In2SnPb [I-4m2, #119], uniaxial strain ε = +1% along [010] / SOGGA / atomic volume: 26.6 Å³ per atom
Sr2SeH2 [I4/mmm] / DFT (PBEsol) / directionally averaged hole effective mass (harmonic mean): 0.891 m_e / G_H: 24.18 GPa / Hill Young's modulus E_H: 61.32 GPa / elastic tensor component C11: 104.1 GPa / elastic tensor component C12: 12.52 GPa
Zr8Sn3Ge [I4mm, #107] / DFT (r2SCAN) / E_form: -0.57 eV per atom
Mo2CuRh [I4/mmm, #139] / r²SCAN+rVV10 / atomic volume: 13.9 Å³ per atom